Computed values

With r²SCAN, we obtain for Sn5F12 in P2_1/c a hydrostatic bulk modulus of 10.9 GPa.